Simulation summary

* Li₂AgSbBr₆ (R3, no. 146): r²SCAN+rVV10 barycentre of the filled part of the Br 4p band referenced to the valence band edge Ev -2.40 eV
* C₁₁H₁₅N₅S (P-1, no. 2): r²SCAN+rVV10 electric field gradient Vzz at S -26.3 ×10²¹ V/m², EFG asymmetry parameter η at the S site 0.63, magnitude of the S quadrupole coupling constant 44.1 MHz, max. NQR freq. (S) 23.5 MHz
* La₃Au₄Si₂ (C2/m, no. 12): DFT (r2SCAN) ΔHf -0.92 eV per atom
* Sr2TiGeO6 (Fm-3m): DFT (r2SCAN) minimum Ge–O interatomic distance 1.90 Å, minimum Ti–O interatomic distance 1.96 Å, minimum Sr–O interatomic distance 2.72 Å